Simulation summary

GGA-PBEsol predicts that Si-site Ni at the coincidence heterointerface of CoSi2(111) (Si termination) with Si3N4(0001) (β phase) (one solute atom per 0.49 nm², matched at 4:1 surface cells, rotated by 0°, Si3N4 strained by -1.2% and -1.2%) (remark: the same calculation in r2SCAN missed its lab check; an idealized interface, with no sites tried inside the Si3N4; depends on the coverage, as the cell is narrow; the fracture surfaces are metastable) has a Rice-Wang embrittlement energy per solute atom, signed negative for embrittlers and positive for cohesion enhancers, solute ending up on the CoSi2 fracture surface of -0.50 eV.
r2SCAN-D4/SMD//B3LYP-D4 predicts that Si–Si bond cleavage in the SiGe cluster model Si(OH)3-Si(SiH3)2GeH3 by F⁻ in aqueous solution (3 further explicit waters, etchant at 1 mol/L, associative path) (remark: this method missed its lab check) has a complexation free energy at 25 °C (reactant complex minus separated reactants) of 2.8 kJ/mol, a G_rel of the 1st TS (forming Si–F bond, 25 °C, zero at separated reactants) of 36.7 kJ/mol, a G_rel of the 1st intermediate (adduct, T = 25 °C, referenced to separated reactants) of 20.6 kJ/mol, a free energy of the second transition state (Si–Si bond breaking) with respect to the isolated reactants at 25 °C of 25.8 kJ/mol, a Gibbs free energy change at 25 °C from the separated reactants to the second intermediate, with the bond broken and a new group bonded to the central atom of -15.3 kJ/mol and a free energy of the third activated complex (H transfer) relative to the sum of the individual reactant free energies at 25 °C of -8.7 kJ/mol.
HSE06 on r2SCAN geometries predicts that Si on As's site at the As core of the 90° Shockley partial in AlAs (F-43m) (Burgers vector 1/6⟨112⟩, line along ⟨110⟩, glide plane (111), core structure: glide set, with the double-period reconstruction, one defect per 16.1 Å of line) (remark: the same calculation in r2SCAN missed its lab check in Si; includes the potential of a charged line, which depends on the cell) has an Eb to the dislocation (q = -1, Eb > 0 attractive) of 1.26 eV.
HSE06 ΔSCF on r2SCAN+rVV10 geometries gives a Si atom (in ClH2Si; bonded to 2 H and Cl, and to O of the surface) of reacted SiH2Cl2 (split into ClH2Si (on O) and Cl (on In)) on bare bixbyite In2O3(111) (coverage 0.56 per nm²) (remark: its lab check passed, but had no case like this; other products may be lower) a Si 2p3/2 BE (vs. E_vac of the adsorbate-free surface, one-point calibration to experiment) of 107.76 eV.